DFT results

With r2SCAN+rVV10, we obtain for the reaction SiCl2(g) → SiCl2* (addition to dangling bonds; the Si atom bridges the two sites) at two bonded surface atoms (bare Ge and bare Ge) on H-terminated Si(110) except at the reaction site (surface cell area 1.25 nm²) a length of the new Si-Ge bond in the product (shorter of two) of 2.36 Å and a length of the new Si-Ge bond in the product (longer of two) of 2.37 Å.
Calculations on the reaction SiH2Cl2(g) + H* → SiHCl2* + H2(g) (exchange with a surface group; the two bonds swap partners) at a surface Ge atom on hydrogen-covered germanium (111) surface (surface cell area 1.25 nm²) with r2SCAN+rVV10 yield a length of the new Si-Ge bond in the product of 2.37 Å.